Within r2SCAN, InAl6P7 in R3m is found to have a volume per atom of 21 Å3/atom. Ru3CoNi2 in Pmmm was studied in optPBE-vdW, where its volume per atom equals 12 Å3/atom. AgRu2 in P6_3/mmc was studied in MACE-MPA-0 (machine-learned potential), where its volume per atom equals 15 Å3/atom. Within MS1, FrGaS2 in C2/c is found to have a volume per atom of 34 Å3/atom. MoAu5 in Cmmm was studied in PBEsol (remark: not the ground state), where its volume per atom equals 17 Å3/atom. NbRhNi in I4mm was studied in PBEsol, where its volume per atom equals 14 Å3/atom. Within PBEsol, SrCdC2N4 in R-3m (2/2 SL) is found to have a volume per atom of 15 Å3/atom. Within LAK, Ba2BeN2 in I4/mmm is found to have a volume per atom of 21 Å3/atom. Within vdW-DF3-opt2, PtAlF6 in C2/m is found to have a volume per atom of 12 Å3/atom. Within PBEsol, Tl2HgSiSe4 in I-42m (+1.5% (100) biaxial strain) is found to have a volume per atom of 27 Å3/atom. Within PET-MAD-S 1.6 (machine-learned potential), InGa5Sb6 in R3 is found to have a volume per atom of 30 Å3/atom. Within PBEsol, CaPdAl in P4/nmm is found to have a volume per atom of 21 Å3/atom.